Calculated properties

Task: estimate the a collision-limit estimate on ωB97M-V//PBE0-D3(BJ) result for the gas-phase reaction AlBr → Al + Br (remark: not checked against measurements).
Answer: log10 of an upper bound on the high-pressure rate constant in s⁻¹ (200 °C) -33.4, log10 of an upper bound on the high-pressure rate constant in s⁻¹ (300 °C) -24.9 and log10 of an upper bound on the high-pressure rate constant in s⁻¹ (400 °C) -19.0